With PBEsol, we obtain for the (010) surface of Sc2Ge2Te5 (Cm) (5.8 Å film) a γ_surf of 0.24 J/m^2.